DFT results

DFT-PBEsol predicts that randomly placed Ta atoms on Si sites in TaSi2 (P6222) (5.8 per 100 lattice sites, or 9% of the Si sites) has a shortest distance from Ta to the nearest Ta of 2.64 Å, a shortest distance from Ta to the nearest Si of 2.55 Å and a shortest distance from Si to the nearest Si of 2.50 Å.